Calculated properties

At the RPBE//r²SCAN+rVV10 level, the reaction Cr(CO)6 → Cr(CO)5* + CO (neutral ligand's displacement) on α-cristobalite SiO2(101) surface with a single-silanol density of 4.9 nm⁻² (1.63 nm² supercell) (remark: not checked against measurements) shows an adsorption energy before reaction (negative if bound) of 0.29 eV, an energy of the separated products relative to the separated reactants of 1.26 eV, an E(separated products, best site found) − E(separated reactants) of 1.36 eV, an E_rxn with the gaseous product still adsorbed, relative to the separated reactants of 1.35 eV and an E_des of the gaseous product of -0.09 eV.